AgIn2Sc [#221]; DFT (r2SCAN); formation energy per atom -0.3 eV per atom